Formula, Symmetry, System, Theory, Result, measured
Fe₂₂GaB₆, F4̄3m, -, r²SCAN, volume 10.5 A^3/atom, -
Zn₈Sc₃Ti₁₀Ta₃O₄₀, Pm, -, r²SCAN, enthalpy of formation -2.92 eV/atom, -
Pb17BiTi6O36, Pm, -, r²SCAN+rVV10, volume 15.3 A^3/atom, -
YScGa₄, Imm2, -, r²SCAN, net magnetic moment μ 0.00 μB/atom, -
Sc₃Ti₂Ge₃, Pnma, (010)-oriented surface, r²SCAN, surface energy γ 1.47 J/m², -
Rb₂SrTi₂O₆, I4/mmm, -, r²SCAN, enthalpy of formation -2.94 eV/atom, -
Ca₇Cu₈NiO₁₆, Fmm2, -, r²SCAN+U, calculated band-gap energy 1.37 eV, -
Cs₂Te₂, Cmce, -, r²SCAN+rVV10, mass density 4.47 g/cc; energy relative to competing phases 58 meV atom⁻¹; cohesive energy E_c 2.69 eV/atom, -
BaSi4O9, C2/m, -, r²SCAN, energy gain on self-trapping of an excess electron 0.08 eV; self-trapped electron level depth 3.34 eV, -
TaCu3Po4, P-43m, -, DD-r²SCANH with spin-orbit coupling, calculated band-gap energy 1.22 eV, -
Rb₂Ge₂O₃, I2₁3, -, r²SCAN, compression modulus 33 GPa, -
Al₃VO₆, C2/c, -, r²SCAN+U, volume 9.8 A^3/atom, -
Cs₂Ca₂BiSb, P4mm, -, r²SCAN+rVV10, mass density 4.31 g/cc; energy relative to competing phases 1 meV atom⁻¹; cohesive energy E_c 2.87 eV/atom, -
SrRh₂Bi₂, P4/nmm, (102)-oriented surface, r²SCAN+rVV10, surface energy γ 0.95 J/m², -
Fe₄Co₃, R3̄m, (112̄0)-oriented surface, r²SCAN, surface energy γ 2.56 J/m², -
Ta2BS2, R-3m, (0001) surface, GGA-PBEsol, work function φ 5.59 eV, -
TlGaF₆, R3̄, -, r²SCAN+rVV10, compression modulus 43 GPa, -
CaLaGe₃, Cmcm, (131)-oriented surface, r²SCAN, work function φ 3.66 eV, -
Ti2Ru4SnSi, P4/mmm, -, r²SCAN, modulus of rigidity 135 GPa; elastic modulus 343 GPa, -
Mg₁₀(CN₂)₉Cl₂, P3̄m1, -, r²SCAN+rVV10, mass density 2.48 g/cc; energy relative to competing phases 13 meV atom⁻¹; cohesive energy E_c 5.42 eV/atom, -
Hg₃Sc₇N₆, P3̄m1, -, r²SCAN, volume 14.0 A^3/atom, -
LiTh2N3, Immm, -, HSE, calculated band-gap energy 0.19 eV, -
Mn₂O₃, R3̄, -, r²SCAN, mass density 5.18 g/cc; energy relative to competing phases 24 meV atom⁻¹; cohesive energy E_c 5.05 eV/atom, Mn2O3 (Ia-3): cohesive energy 2267.9 kJ/mol (enthalpy of atomisation at 298 K); Mn2O3 (phase not stated): density 4.8 g/cm³
CsAgTe, Cmcm, (102)-oriented surface, r²SCAN+rVV10, surface energy γ 0.25 J/m², -